| Crystal | Space group | Case | Theory | Compression modulus [GPa] | measured |
|---|---|---|---|---|---|
| ordered Ga0.5In0.5CuO2 | P2/m | - | DFT-PBE | 132 | - |
| W | Im-3m | - | DFT-PBEsol | 326 | bulk modulus 323.2 GPa (300 K) |
| RuCoAl2 | P4/mmm | - | MACE-MPA-0 (machine-learned potential) | 194 | - |
| ScPb2NbO6 | Amm2 | - | MACE-MPA-0 (machine-learned potential) | 93 | - |
| LiMgGa2 | P2/m | - | MACE-MPA-0 (machine-learned potential) | 39 | - |
| InScAl2N4 | P3m1 | - | DFT-PBE | 155 | - |
| MgScS2I | I-4m2 | - | PET-MAD-S 1.6 (machine-learned potential) | 52 | - |
| Ga3Al3AsSb5 | P3m1 | - | PET-OMAD-S (machine-learned potential) | 51 | - |
| Sn2CGe | Pmn21 | - | PET-OMAD-S (machine-learned potential) | 78 | - |
| Cu | Fm-3m | - | DFT-PBEsol | 168 | bulk modulus 142 GPa (0 K) |
| MnCo | Pm-3m | - | optB86b-vdW | 211 | - |
| Bi6TeSe5 | P3m1 | - | GFN1-xTB (tight binding) | 57 | - |
| ordered AlP0.875As0.125 | Cm | - | PET-OMAD-S (machine-learned potential) | 72 | - |
| hafnium monoboride | Fm-3m | cell parameters taken from HfC | DFT-PBEsol | 280 | - |
| TiTaCo6 | P4/mmm | - | PET-OMat-S (machine-learned potential) | 209 | - |
| InGa5P2As4 | Pm | - | PET-OMAD-S (machine-learned potential) | 66 | - |